crystal; space group; system; functional; remark; result; experimental value
InAlAsSb; R3m; (11-20) surface, 4.3 Å film; HSEsol; -; calculated VBM–CBM gap 2.08 eV; -
Cu1 Sb1 Sr1; P6_3/mmc; -; PBEsol; doubtful: the average over energy may be far from the value at the Fermi level itself, and can even change the other way; density of states N(E) averaged over approximately EF ± 0.4 eV 0.246 states/eV per atom; -
Al2 Cr1 Fe1; P4/mmm; W_Cr center, site fraction 1/8; r2SCAN; doubtful: it includes the strain energy of another functional's geometry; energy of substitution 0.91 eV; -
Cs3Rb2Ca2As3; Imm2; -; r2SCAN; -; "mh* (harmonic average over directions) 0.829 m_e; G_VRH 11.68 GPa; Hill-averaged Young's modulus 29.38 GPa; max. Γ phonon freq. (computed cell) 187.7 1/cm; Poisson's ratio (Voigt–Reuss–Hill average) 0.258; aggregate compressional wave velocity VP 3.068 km/s"; -
Al3 Ni2 Sc1; P-3m1; -; PBEsol; -; "density of states N(E) averaged over approximately EF ± 0.4 eV 0.488 states/eV per atom; G_VRH 45.58 GPa; Hill-averaged Young's modulus 121.5 GPa; max. Γ phonon freq. (computed cell) 368.3 1/cm; orientationally averaged unscreened plasma frequency 4.870 eV; unscreened plasma energy in the basal plane 4.824 eV"; -
Al1 Cu1; R-3m; -; AM05; doubtful: it includes the strain energy of another functional's geometry; ΔHf -0.09 eV atom⁻¹; Al1 Cu1 (η2, C2/m): formation enthalpy -39.9 kJ/mol
LiBO2; P21/c; neutral O vacancy (4-fold site), 32-atom cell, from the pure elements; PBEsol; -; ΔEf 6.59 eV; -
GaAlB4N6; P3m1; Pb substituting for Al, 1 in 4; LDA; -; "calculated maximum gap around the Fermi energy 1.078 eV; calculated energy gap between occupied and unoccupied states 0.249 eV"; -
tantalum(V) oxide(010); Cmmm; 6.5 Å thick layer; PW91; doubtful: it includes the strain energy of another functional's geometry; surface energy σ 0.67 J/m^2; -
Ge5Si7; Cm; Ga substituting for Si (site 1 of 7), 7.14% Ga; PBE+rVV10L; -; calculated energy gap between occupied and unoccupied states 0.000 eV; -
Sb4 Se3 Te3; C2/m; two-dimensional crystal, layer count 2; SCAN; -; electron affinity 4.70 eV; -
As4 K4 Ni1 Pd1; C2/m; -; PBE; doubtful: the gap is so narrow that the bands may be inverted; mh* (harmonic average over directions) 1.237 m_e; -
C3 Hf1 Ta2(10-10); P-3m1; 5.5 Å thick layer; r2SCAN; doubtful: it includes the strain energy of another functional's geometry; surface energy σ 3.85 J/m^2; -
yttrium(III) chloride; C2/m; two-dimensional crystal, layer count 2; PBE+D3(BJ); -; ionization potential (IP) 8.27 eV; -
Zn3CdTe4; P-43m; -; PBEsol; -; "max. Γ phonon freq. (computed cell) 179.1 1/cm; mixing energy relative to ZnTe and CdTe in the R3m structure 9.813 meV atom⁻¹"; -
C2 Ge1 Si2 Sn1; P3m1; Va_Sn⁰ center, relative to the pure elements, supercell of 24 atoms; PET-OMat-S (machine-learned potential); -; ΔEf 3.55 eV; -